DFT results

Calculations on the intermediate of the AlCl2(H2O)-NH2 + HCl reaction (AlN cluster model, Al–N cleavage, in water) (3 further explicit waters, etchant at 1 mol/L, its parts already together, a path on which the metal first binds the new group; at this point: with the bond whole and a new group other than water on the metal) with B3LYP-D4/C-PCM yield an internuclear distance of the scissile Al–N bond to the leaving group of 2.007 angstrom.
Calculations on the protolytic elimination of CH4 from AlH(CH3)(NH2) + NH3 to form AlH(NH2)2 in the gas phase with ωB97X-D3(BJ) yield a r_Al–N (new bond in product 1) of 1.77 angstrom, a MBO of the newly formed Al–N bond in product 1 of 1.18, a Hirshfeld partial charge on the Al atom of the first product of 0.55 e, a length of the new hydrogen–carbon bond in the second reaction product of 1.10 angstrom and a Mayer bond order of the new H-C bond in the second product of 1.00.
With B3LYP-D4/C-PCM, we obtain for the intermediate in the aqueous cleavage of the Al-N bond of Al(OH)2(H2O)-NHAl(OH)2(H2O) (a cluster model of AlN) by H2O2 (keeping its O-O bond) (3 further explicit waters, etchant at 1 mol/L, a path on which the metal first binds the new group; at this point: with the bond whole and a new group other than water on the metal) an internuclear distance of the scissile Al–N bond to the leaving group of 1.922 angstrom.
Calculations on the first transition state in the aqueous cleavage of the Al-N bond of Al(OH)F(H2O)-NHAl(OH)2(H2O) (a cluster model of AlN) by H3PO4 (3 further explicit waters, etchant at 1 mol/L, a path on which the metal first binds the new group; at this point: Al-O forms) with B3LYP-D4/C-PCM yield an internuclear distance of the scissile Al–N bond to the leaving group of 1.908 angstrom, a magnitude of the imaginary frequency ν‡ of 80 1/cm, an internuclear distance of the nascent Al–O bond of 2.554 angstrom and an angle of the bond being formed to the leaving-group bond of 81 °.